DFT results

PbICl, atomically thin sheet by PBEsol => mean in-plane stiffness (2D Young's modulus) 13.32 N/m
Mg2BrCl3, atomically thin sheet by PBEsol => mean in-plane stiffness (2D Young's modulus) 31.09 N/m, enthalpy of mixing from the two-dimensional end members MgCl2 and MgBr2 of the same structure type 10.02 meV/atom
HfTeSe, atomically thin sheet by PBE (remark: doubtful: differences from other cells or methods may come from unequal k-meshes, smearings or other settings) => mean in-plane stiffness (2D Young's modulus) 50.42 N/m
Si, atomically thin sheet by PBEsol => mean in-plane stiffness (2D Young's modulus) 70.04 N/m
ZnAlGaP2I2, atomically thin sheet by PET-MAD-S 1.6 (machine-learned potential) => mean in-plane stiffness (2D Young's modulus) 25.96 N/m, enthalpy of mixing from the two-dimensional end members ZnAl2P2I2 and ZnGa2P2I2 of the same structure type -2.646 meV/atom
AlB3N4, sheet by LDA => mean in-plane stiffness (2D Young's modulus) 192.2 N/m
W3Te2Se4, atomically thin sheet by PBEsol => mean in-plane stiffness (2D Young's modulus) 113.3 N/m
Mo2WS3Te3, atomically thin sheet by PET-OMAD-S (machine-learned potential) => mean in-plane stiffness (2D Young's modulus) 108.9 N/m